Computed values

compound; space group; system; method; hole mass (harmonic mean over directions) [m_e]
C4Si3; C2/m, #12; -; PBEsol; 0.449
I2KTl; R-3m, #166; external pressure of 4 GPa; PBEsol; 0.605
CaS3Sn2; P-3m1, #164; -; OFR2; 0.198
Ga3In2P4Sb; Cm, #8; -; GAM; 0.186